{"compound": "monoclinic Bi3Br9Ga2Te3", "space_group": "No. 8", "method": "r²SCAN+D4", "E_form [eV atom⁻¹]": -0.7}
{"compound": "BiHC2O6", "space_group": "C2", "method": "HSE06", "E_form [eV atom⁻¹]": -1.2}
{"compound": "tetragonal O10Rb2U3", "space_group": "No. 139", "method": "r²SCAN", "magnetic moment per atom [μB/atom]": 0.0}
{"compound": "trigonal I7STa3", "space_group": "No. 156", "method": "r²SCAN+rVV10", "V/N [Å3/atom]": 31}
{"compound": "trigonal As2Sr2TeTh", "space_group": "No. 164", "method": "r²SCAN+rVV10", "E_form [eV atom⁻¹]": -1.7}
{"compound": "tetragonal OsTi2", "space_group": "No. 139", "method": "r²SCAN+rVV10", "magnetic moment per atom [μB/atom]": 0.0}
{"compound": "hexagonal LaPdZn", "space_group": "No. 189", "method": "r²SCAN", "V/N [Å3/atom]": 22}
{"compound": "Fe7GaN2", "space_group": "Fm-3m", "method": "r²SCAN", "magnetic moment per atom [μB/atom]": 1.8}